| Crystal | Space group | System | Method | Remark | Result |
|---|---|---|---|---|---|
| cubic SiC | #216 | substitutional Sc on the Si site at the C core of the Lomer edge dislocation, Burgers vector 1/2⟨110⟩, line along ⟨110⟩, glide plane (001), core structure: 5/7 ring, one defect per 12.3 Å of line | HSE06 on r2SCAN geometries | the same calculation in r2SCAN missed its lab check in Si; the crystal between the cell's cores is strongly sheared | binding energy to the dislocation (positive = attractive) at a Fermi level 0.34 eV above the VBM 2.52 eV; binding energy to the dislocation (positive = attractive) at a Fermi level 2.18 eV above the VBM 2.74 eV |
| cubic Si | #227 | interstitial lithium atom at a 90° Shockley partial dislocation, Burgers vector 1/6⟨112⟩, line along ⟨110⟩, glide plane (111), core structure: glide set, with the double-period reconstruction, one defect per 15.4 Å of line | r2SCAN | this method missed its lab check | binding energy to the dislocation (positive = attractive) at a Fermi level 0.07 eV above the VBM 0.33 eV; binding energy to the dislocation (positive = attractive) at a Fermi level 0.59 eV above the VBM 0.33 eV |
| cubic GaAs | #216 | Ga-site B at the 90° As-core Shockley partial, Burgers vector 1/6⟨112⟩, line along ⟨110⟩, glide plane (111), core structure: glide set, with the double-period reconstruction, one defect per 16.0 Å of line | HSE06 on r2SCAN geometries | the same calculation in r2SCAN missed its lab check in Si | E_b to the dislocation (q = 0, E_b > 0 attractive) 0.43 eV |